First-principles data

iridium monosilicide (IrSi) [Pnma, #62]
functional: r²SCAN
mean Bader charge of Ir: -1.24 e
mean Bader charge of Si: 1.24 e